Calculated properties

Q: What does EV93 give for a (10$\bar{1}$0) slab of NaSrBi (about 7 Å thick (on the ordered crystal's own axes), with Ba for the outermost Sr)?
A: The theoretical VBM–CBM gap is 0.36 eV.

Task: estimate the HISS result for the VMo$_3$ (110) surface in Fm$\bar{3}$m, No. 225 (6.5 Å film).
Answer: theoretical VBM–CBM gap 0.00 eV

Task: estimate the HISS result for a two-dimensional (2D) nanosheet of ordered Hf$_{0.75}$Ti$_{0.25}$S$_{0.75}$Se$_{1.25}$ in Pm, No. 6 (2 layers).
Answer: theoretical VBM–CBM gap 1.32 eV

Q: What does DFT (r2SCAN) give for the ordered Ta$_{0.5}$Nb$_{0.5}$W$_2$ (11$\bar{2}$0) surface in P$\bar{3}$m1, No. 164 (6.8 Å film)?
A: The theoretical VBM–CBM gap is 0.00 eV.

Q: What does TASK give for the TiPdCuIn (110) surface in F$\bar{4}$3m, No. 216 (8.9 Å film)?
A: The theoretical VBM–CBM gap is 0.00 eV.

Task: estimate the r2SCAN+D3(BJ)-ATM result for Ti$_3$Au$_3$Zn$_3$AlGa$_2$ in P$\bar{1}$, No. 2.
Answer: theoretical VBM–CBM gap 0.00 eV

Q: What does vdW-DF3-opt1 give for ZrPt$_8$ in I4/mmm, No. 139?
A: The theoretical VBM–CBM gap is 0.00 eV.

Task: estimate the DFT (r2SCAN) result for a (101) slab of platinum silicide (about 8 Å thick, with Co for the outermost Pt).
Answer: theoretical VBM–CBM gap 0.00 eV

Q: What does DFT (r2SCAN) give for the (100) surface of Tl2PtCl5Br in I4mm (13.8 Å film)?
A: The theoretical VBM–CBM gap is 1.69 eV.

Task: estimate the vdW-DF2 result for Co3NiCu2 in P-6m2.
Answer: theoretical VBM–CBM gap 0.00 eV

Q: What does hybrid DFT (HSE06) give for the Ni$_3$Cu (100) surface in Imm2, No. 44 (4.9 Å film)?
A: The theoretical VBM–CBM gap is 0.00 eV.

Task: estimate the HISS+SOC result for the La$_3$AuS$_6$ (110) surface in P$\bar{1}$, No. 2 (10.7 Å film).
Answer: theoretical VBM–CBM gap 2.00 eV

Q: What does hybrid DFT (HSE06) give for a (110) slab of lead hexafluorozirconate (about 9 Å thick, with Cl for the outermost F)?
A: The theoretical VBM–CBM gap is 5.46 eV.

Q: What does hybrid DFT (HSE06) give for the NbRuNiAl (100) surface in I$\bar{4}$m2, No. 119 (4.0 Å film)?
A: The theoretical VBM–CBM gap is 0.00 eV.

Task: estimate the hybrid DFT (HSE06) result for germanium dioxide in Pnma, No. 62.
Answer: theoretical VBM–CBM gap 5.06 eV
Measurements on GeO2 (rutile, P42/mnm) find an optical gap of 5.35 eV (direct-allowed transition).

Task: estimate the hybrid DFT (HSE06) result for the Th$_2$Al$_2$C$_3$ (010) surface in Pnnm, No. 58 (5.8 Å film).
Answer: theoretical VBM–CBM gap 0.50 eV

Task: estimate the DFT (r2SCAN) result for CaGe$_2$O$_5$ in P$\bar{1}$, No. 2.
Answer: theoretical VBM–CBM gap 3.36 eV

Q: What does HSEsol give for the (110) surface of Ag2ClBr in I-42d (8.5 Å film)?
A: The theoretical VBM–CBM gap is 2.82 eV.

Task: estimate the hybrid DFT (HSE06) result for the ZrNH (110) surface in F$\bar{4}$3m, No. 216 (7.0 Å film).
Answer: theoretical VBM–CBM gap 2.55 eV

Q: What does HSEsol give for the CrNi$_5$Zn$_4$ (110) surface in P4/mmm, No. 123 (5.5 Å film)?
A: The theoretical VBM–CBM gap is 0.00 eV.

Task: estimate the DFT (r2SCAN) result for the Sc$_3$SbSe$_2$ (010) surface in C2/c, No. 15 (5.9 Å film).
Answer: theoretical VBM–CBM gap 0.00 eV

Task: estimate the hybrid DFT (HSE06) result for the AuCu$_2$Sn$_3$ (11$\bar{2}$0) surface in R$\bar{3}$, No. 148 (10.9 Å film).
Answer: theoretical VBM–CBM gap 0.00 eV

Q: What does WC give for the Sr$_2$NiCu$_3$Si$_2$ (11$\bar{2}$0) surface in P3m1, No. 156 (6.1 Å film)?
A: The theoretical VBM–CBM gap is 0.00 eV.

Q: What does DFT-PBEsol give for the NiNbO$_4$ (100) surface in C2/m, No. 12 (11.4 Å film)?
A: The theoretical VBM–CBM gap is 0.00 eV.

Q: What does r2SCAN0 give for Al$_4$CS$_4$ in Cmc2$_1$, No. 36?
A: The theoretical VBM–CBM gap is 4.55 eV.

Q: What does hybrid DFT (HSE06) give for Co$_3$PdNi in Cmcm, No. 63?
A: The theoretical VBM–CBM gap is 0.00 eV.

Q: What does hybrid DFT (HSE06) give for ordered Lu$_2$Sn$_{1.5}$Ge$_{0.5}$O$_7$ in R$\bar{3}$m, No. 166?
A: The theoretical VBM–CBM gap is 4.52 eV.

Q: What does DFT-PBEsol give for the Ba$_2$Au$_2$SnAs (11$\bar{2}$0) surface in P$\bar{6}$m2, No. 187 (4.6 Å film)?
A: The theoretical VBM–CBM gap is 0.00 eV.

Task: estimate the HSEsol result for BaPt$_2$As$_2$ in I4/mmm, No. 139.
Answer: theoretical VBM–CBM gap 0.00 eV

Task: estimate the PBEsol+D3(BJ) result for the Ca$_2$MgSe$_3$ (100) surface in Immm, No. 71 (4.0 Å film).
Answer: theoretical VBM–CBM gap 2.33 eV

Task: estimate the DFT (r2SCAN) result for Sc3Cu4Si2 in P-62m.
Answer: theoretical VBM–CBM gap 0.00 eV

Q: What does DFT-PBEsol give for the W$_5$Ag$_2$ (100) surface in C2/m, No. 12 (9.2 Å film)?
A: The theoretical VBM–CBM gap is 0.00 eV.